{"compound": "m-ZrO2(-111) fluorinated to 18.0 F per nm²", "system": "reaction Zr(Me2amd)2* + 2 F* → Zr vacancy + ZrF2(Me2amd)2(g) (Me2amd = N,N'-dimethylacetamidinate) at a top Zr atom (originally bonded to 6 F; already out on the surface, 6.4 Å from its lattice site), on a reconstructed surface, cell area 1.33 nm²", "method": "r2SCAN+rVV10", "remark": "not checked against measurements; includes a rearrangement of the surface; the last uptake includes an O atom's return to its site; the surface has many rebuilt forms, and lower ones may exist; the surface is metastable, as it has a lower form", "desorption energy of the etch product [eV]": 3.93}
{"compound": "aqueous HO2⁻ etch step that breaks the Si-N bond of the SiCN model cluster Si(CH2SiH3)(OH)2-NHSiH3 but not the etchant's O-O bond", "system": "with 3 extra explicit water molecules and 1 M etchant, via an associative route", "method": "LC-ωPBE-D3(BJ)/SMD//B3LYP-D4", "remark": "this method missed its lab check; the change with temperature is unreliable; ωB97M-V's Si-N barriers are far below those from measured etch rates", "log10 of the Eyring rate per bond in s⁻¹ (80 °C, 1 mol/L of etchant)": 3.3}
{"compound": "gas-phase dissociation Zr(OMe)4(NCMe) → Zr(OMe)3(NCMe) + OCH3", "system": "NCMe: acetonitrile", "method": "ωB97M-V//ωB97X-D3(BJ)", "remark": "not checked against measurements", "bond dissociation energy at 0 K [eV]": 4.16}
{"compound": "amorphous In-Zn-O with In:Zn = 2:1", "system": "Zn atom (neighbours O at 1.97, 1.97, 1.99 and 2.04 Å; nearest metal In at 2.93 Å), no defects, quench #8", "method": "LAK ΔSCF on r2SCAN geometries", "remark": "not checked against measurements; a learned potential made the glass", "core-level Zn 2p binding-energy shift (relative to its element's mean in the defect-free film) [eV]": 0.27}
{"compound": "unsupported (-111) nanosheet comprising 6 cationic layers of m-ZrO2 (P21/c)", "system": "adsorbate-free, 2 Sc substituted for Zr and 1 O removed per 44 Å² cell, Sc one cation layer below the outermost", "method": "r2SCAN on r2SCAN+rVV10 geometries", "remark": "not checked against measurements; includes a move of the O vacancy to the surface", "solution energy (taking up bixbyite Sc2O3 and giving off monoclinic ZrO2) [eV per Sc]": 0.446, "change on doping in the vacuum-level step (face near the dopants minus far face) [eV]": -0.63}
{"compound": "thermally activated ALD of Pt on platinum (111) with a Pt(CH3)2(η⁴-1,5-cod) half-cycle followed by the O2 half-cycle", "system": "doses: 10 Pa for 2 s then 100 Pa for 10 s, with 5 s purges, cod: 1,5-cyclooctadiene", "method": "a mean-field microkinetic model on rev-vdW-DF2 (worse than guessing on published processes)", "remark": "this model missed its lab check; the precursor already loosens a ligand as it lands; the model has no sink for the precursor's carbon, so any that stays limits growth; self-limited growth", "net Pt growth per cycle (300 °C) [atoms/nm²]": 2.4, "net Pt growth per cycle (400 °C) [atoms/nm²]": 2.4}
{"compound": "hydroxylated monoclinic HfO2(001), with 7.6 bridging OH per nm², then modified (OH replaced by Cl: 0.9 per nm²)", "system": "recoil ejection of Cl from the surface, kick along the outward normal to the Cl atom, which has 2 Cl-Hf bonds to the surface and is outermost, 1.06 nm² cell at 0 K", "method": "r2SCAN molecular dynamics", "remark": "not checked against measurements; it probably comes clear as an ion, and the cost of making it neutral is counted", "outward kinetic energy left to the Cl once it has escaped (estimated after a recoil of 6.525 eV) [eV]": 0.06}
{"compound": "Al_Ni at the CSL interface between NiAl(110) and wurtzite AlN(000-1) with N termination of the AlN", "system": "one antisite atom per 0.93 nm², 8:11 coincidence of surface cells, 12.4° rotation, AlN strained by 3.7% and -2.7%", "method": "RPBE", "remark": "not checked against measurements; an idealized interface, with no sites tried inside the AlN", "segregation energy from a substitutional site in bulk NiAl (negative if bound) (most stable site) [eV]": -2.01}
{"compound": "P21/c Hf0.5Zr0.5O2 with 6.25% of the cations replaced by Mg and 12.5% by Ta", "system": "unstressed, disorder represented by a single Hf13Zr13Ta4Mg2O64 quasirandom cell", "method": "LDA", "mean static permittivity (at fixed strain)": 19.0, "lowest principal static permittivity (at fixed strain)": 15.6, "middle principal static permittivity (at fixed strain)": 19.7, "highest principal static permittivity (at fixed strain)": 21.8}
{"compound": "orthorhombic CN4Si2", "space_group": "#41", "system": "strontium-for-silicon substitution", "method": "DD-RSH-CAM", "transition level above valence band (-1/-2) [eV]": 2.91, "transition level below conduction band (-1/-2) [eV]": 4.55}
{"compound": "the transition state of the gas-phase protolysis Pt(acac)2 + H2O2 → Pt(acac)(OOH) + Hacac", "system": "singlet path; Hacac: acetylacetone (enol), acac: acetylacetonate", "method": "ωB97X-D3(BJ)", "magnitude of the imaginary frequency [cm-1]": 223, "total Hirshfeld charge on the first reactant's atoms [e]": 0.00}
{"compound": "α-Al2O3", "space_group": "#167", "system": "carbon–zinc complex (C_O–Zn_Al), charge +2, spin 1/2, about C1 symmetry, nucleus: Al with 5 O at 1.84 to 1.99 Å and 1 C at 2.18 Å, 2.18 Å from the atom with the most spin", "method": "DD-PBE0 on HSE06 geometries", "quadrupole coupling eQVzz/h of ²⁷Al [MHz]": 5.23, "net spin on the atom (in its Voronoi cell) [electrons]": 0.028}
{"compound": "fluorinated beta-Ga2O3(010), 11.6 F/nm²", "system": "ligand transfer F* + CH3COCl → Cl* + CH3COF, which hands Cl to a top Ga atom (originally bonded to 3 F and 2 O), in-plane supercell area: 1.37 nm2", "method": "HSE06-D3(BJ)//r2SCAN+rVV10", "remark": "not checked against measurements; the surface is metastable, as it has a lower form", "energy of the most strongly bound state found (relative to the separated reactants) [eV]": -1.62}
{"compound": "gaseous AlMe2(SH)", "system": "name: dimethyl(sulfanyl)aluminium", "method": "G0W0@ωB97X-D3(BJ)//ωB97X-D3(BJ)", "remark": "not checked against measurements", "binding energy of occupied level 2 (counted from the highest, with levels of like energy grouped) [eV]": 10.4, "binding energy of occupied level 3 (counted from the highest, with levels of like energy grouped) [eV]": 10.7, "binding energy of occupied level 4 (counted from the highest, with levels of like energy grouped) [eV]": 13.0, "binding energy of occupied level 5 (counted from the highest, with levels of like energy grouped) [eV]": 14.0, "binding energy of occupied level 6 (counted from the highest, with levels of like energy grouped) [eV]": 14.2, "binding energy of occupied level 7 (counted from the highest, with levels of like energy grouped) [eV]": 14.4}
{"compound": "α-cristobalite SiO2(101) with 4.9 F per nm², then modified (O replaced by 2 F: 0.6 per nm²)", "system": "recoil ejection of SiF2 from the surface, kick along the outward normal to the group SiF2 as a whole, which has 2 Si-O bonds to the surface and whose Si lies 1.00 Å below the highest atom, 1.63 nm² cell at 0 K, one trajectory after a recoil of 17.87 eV, the departing fragment being the kicked atoms with any ligands that hung on them, less any that have broken away", "method": "r2SCAN molecular dynamics", "magnetic moment within the departing fragment's atomic spheres (at 7.52 fs) [μB]": 0.00, "magnetic moment within the departing fragment's atomic spheres (at 15.42 fs) [μB]": 0.00, "magnetic moment within the departing fragment's atomic spheres (at 26.15 fs) [μB]": 0.00, "magnetic moment within the departing fragment's atomic spheres (at 43.38 fs) [μB]": 0.00, "magnetic moment within the departing fragment's atomic spheres (at 78.43 fs) [μB]": 0.00}
{"compound": "amorphous Ga-Zn oxide (Ga:Zn = 2:1)", "system": "O atom (bonded to 3 Ga at 1.86 to 1.96 Å), defect-free, quenched sample 4", "method": "r2SCAN with semicore states", "remark": "such values missed their lab check; a learned potential made the glass", "quadrupole coupling C_Q of ¹⁷O [MHz]": 5.18}
{"compound": "cubic InP", "space_group": "#216", "system": "indium recoil atom, 144-atom simulation box at 0 K, individual trajectory at recoil energy 15.7 eV, 4 bonded P neighbours, impulse along [0.27 -0.77 1] at 48° to the direction towards one of them, In atom 4.0 Å forward along the recoil axis and 1.0 Å off it", "method": "RPBE on r2SCAN geometries", "remark": "not checked against measurements", "potential energy over the perfect crystal's (at the trajectory's highest frame) [eV]": 10.93}
{"compound": "an O dangling bond (backed by one Si) near the interface of SiO2 on Si0.5Ge0.5(001) strained to Si", "system": "5.3 Å into the amorphous SiO2 from interface 1, total charge 0, reaction: O-H + H′2 → O-H′ + HH′", "method": "r2SCAN", "remark": "one path at one site in one model; the reactants have a lower arrangement; the products have a lower arrangement; only H's modes are counted; the same calculation in HSE06 missed its lab check", "zero-point correction to the forward barrier (with hydrogen) [eV]": -0.061, "zero-point correction to the forward barrier (with deuterium) [eV]": -0.043, "zero-point correction to the reverse barrier (with hydrogen) [eV]": -0.033, "zero-point correction to the reverse barrier (with deuterium) [eV]": -0.024, "zero-point correction to the reaction energy (with hydrogen) [eV]": -0.028, "zero-point correction to the reaction energy (with deuterium) [eV]": -0.020}
{"compound": "aqueous conversion of [VO(H2PO4)(H2O)4]⁺ (distorted octahedral, doublet, ligand bound by 1 phosphoryl O, protonated at phosphoryl O ×2) to [VO(H2PO4)(H2O)3]⁺ (square pyramidal, doublet, ligand bound by 1 phosphoryl O, protonated at phosphoryl O ×2)", "system": "balanced by liquid water; ligand, in any protonation state: phosphate", "method": "r2SCAN-D4/SMD//B3LYP-D4 with no outer waters", "remark": "not checked against measurements", "standard Gibbs energy change at 25 °C [kJ/mol]": 8.1}
{"compound": "Ag atom occupying an Ir site in amorphous Ir45Ta55", "system": "sample mean, one value per site", "method": "RPBE on r2SCAN geometries", "remark": "not checked against measurements; a learned potential made the glass; only 2 sites gave a value; sites were chosen for an easy hop of the host's atom", "binding energy to a neighbouring Ir vacancy (positive if they attract) [eV]": 0.03, "barrier to hop into a neighbouring Ir vacancy [eV]": 0.61}
{"compound": "Si0.5Ge0.5(100)-(2×1) with one H per dimer atom, after adsorption of 2.4 HCl per nm²", "system": "in-plane supercell area: 1.23 nm2", "method": "HSE06//r2SCAN+rVV10", "remark": "a rebuilt layer, which a real surface needn't reach; one random arrangement of the alloy; r2SCAN+rVV10 missed its lab check on level shifts", "shift of the vacuum level from the unmodified surface (against the potential deep in the slab) [eV]": 0.36}
{"compound": "iPrOH adsorbed on GaN(0001), with OH on three in four of the top Ga atoms and H2O on the rest", "system": "coverage 0.95 per nm², intact", "method": "HSE06-D3//r2SCAN+rVV10", "remark": "not checked against measurements; the slab has an unscreened polarization field; the surface is metastable, as it has a lower form", "adsorption energy (negative if bound) [eV]": -0.89}
{"compound": "(001)-oriented polar orthorhombic HfO2 (space group Pca2_1) between short-circuited titanium-terminated TiC(111) electrodes", "system": "NaCl-type TiC strained onto a film of 8 cation planes, sharp-interface monodomain model, polarization relative to the cubic CaF₂-type structure", "method": "spin-polarized r2SCAN+rVV10 on geometries relaxed without spin", "remark": "the same calculation in r2SCAN+rVV10 missed its lab check; includes any change in the interface's bonding", "change in the electron barrier on polarization switching (pointing away from the electrode minus toward it) [eV]": 0.58}
{"compound": "InAl3As4", "space_group": "P-43m", "system": "Zr on Al's site, an ordered alloy", "method": "DD-RSH-CAM", "remark": "less sure for a partly filled d or f shell; a lower state may be missing; a charge may not be stable; this method missed its lab check", "transition level above valence band (0/-1) [eV]": 2.20, "transition level below conduction band (0/-1) [eV]": 0.06}
{"compound": "amorphous Ga-Zn-O with Ga:Zn = 1:2", "system": "O atom (bonded to 3 Ga; 3.03 Å from the defect) at an O vacancy (charge 0; the missing O was bonded to 2 Ga and 1 Zn; nearest metals Zn at 1.5 Å, Ga at 1.9 Å, Ga at 2.4 Å, Zn at 3.2 Å and Zn at 3.4 Å)", "method": "LAK on r2SCAN geometries", "remark": "such values missed their lab check; a learned potential made the glass", "quadrupole coupling C_Q of ¹⁷O [MHz]": 4.81}
{"compound": "amorphous Si2N2O surface with 1.7 NH2/nm², 3.4 OH/nm² and 3.4 NH/nm²", "system": "etch step (*N)(*O)2SiF + HF(g) → (*O)2SiF2 + *NH (HF breaking the Si-N back bond), Si site, starting neighbours F 1.59 Å, O 1.62 Å, O 1.62 Å, N 1.70 Å, the 1.70 Å bond breaks, 1.18 nm² surface cell", "method": "HSE06-D3(BJ)//r2SCAN+rVV10", "remark": "not checked against measurements; its edge-sharing tetrahedra may be unusually reactive; one patch of a glass that a learned potential made; one site of one small amorphous model; the surface is metastable, as it has a lower form", "reaction energy (from the separated reactants to the product) [eV]": -0.59}
{"compound": "H-terminated Si(100)-(2×1) (one H per dimer atom)", "system": "band of the C-C stretch of CH2 bonded to C and Si (mixed with the rock of CH3 bonded to C; wag of CH2 bonded to C and Si; the higher in wavenumber of 2 such; one mode per cell) at the reacting site after the step Si-H* + Si(nPr)Cl3 → Si-Si(nPr)Cl2* + HCl, slab model with a cell area of 1.2 nm²", "method": "r2SCAN+rVV10", "remark": "not checked against measurements; the product may have lower forms", "infrared intensity (per cell, field normal to the surface) [km/mol]": 0.0}
{"compound": "Ti adatom on single-layer 1T-ZrS2", "method": "transition-state theory on r2SCAN+rVV10", "remark": "this method missed its lab check on barriers; may depend on the cell and k-mesh", "rate per path of hopping in the easiest direction (25 °C) [s⁻¹]": 3.8e-07, "rate per path of hopping in the easiest direction (100 °C) [s⁻¹]": 0.0028, "rate per path of hopping in the easiest direction (250 °C) [s⁻¹]": 73, "rate per path of hopping in the easiest direction (400 °C) [s⁻¹]": 20000}
{"compound": "a regular C-O bond near the interface of SiO2 on 4H-SiC(1-100)", "system": "0.4 Å into the amorphous SiO2 from interface 1, total charge 0, reaction: C-O + H2 → C-H + H-O", "method": "HISS", "remark": "one path at one site in one model; may include a change elsewhere in the stack; not checked against measurements", "energy of the initial state relative to the neutral site alone and H2 in the gas [eV]": 0.34, "energy of the transition state relative to the neutral site alone and H2 in the gas [eV]": 3.09, "energy of the final state relative to the neutral site alone and H2 in the gas [eV]": -1.32}
{"compound": "amorphous In-Zn-O with In:Zn = 1:2", "system": "O atom (neighbours Zn at 1.95 Å (which has 4 O), Zn at 2.00 Å (4 O), In at 2.10 Å (5 O), Zn at 2.45 Å (3 O); 3.34 Å from the defect) at an O vacancy (charge 0; the missing O was bonded to 1 In and 2 Zn; nearest metals Zn at 1.6 Å, Zn at 1.6 Å, In at 1.9 Å, Zn at 3.3 Å and Zn at 3.4 Å), 1 eV broadening applied, energy calibrant: measured ZnO peak", "method": "r2SCAN with a full core hole", "remark": "such values missed their lab check; a learned potential made the glass", "onset of the O K-edge absorption (where the cross-section reaches 0.25 Mb) [eV]": 531.59, "centroid of the O K-edge absorption (over 528 to 548 eV) [eV]": 538.16, "peak energy of the O K-edge absorption (1st of 2 peaks) [eV]": 534.6, "peak energy of the O K-edge absorption (2nd of 2 peaks) [eV]": 536.2}
{"compound": "m-O2Zr", "system": "vanadium-for-zirconium substitution, charge 0, spin 1/2, about C1 symmetry, nucleus: Zr with 7 O at 2.04 to 2.29 Å, 3.15 Å from the atom with the most spin", "method": "PBEsol on HSE06 geometries", "remark": "hardly checked against measurements for such a metal; the isotropic part lacks core polarization", "axial ⁹¹Zr hyperfine coupling b (A∥ = a + 2b) [MHz]": -1.20}
{"compound": "Al(CH3)2 adsorbed on the Al/Ni-terminated (110) surface of NiAl precovered with 1.2 iPr-dad per nm²", "system": "1.64 nm² cell, iPr-dad: 1,4-diisopropyl-1,4-diazabutadiene", "method": "RPBE//rev-vdW-DF2", "remark": "the same calculation in rev-vdW-DF2 missed its lab check on clean surfaces; the clean surface's cell may differ in width", "change in adsorption energy from the clean surface (positive if weaker) [eV]": 0.35}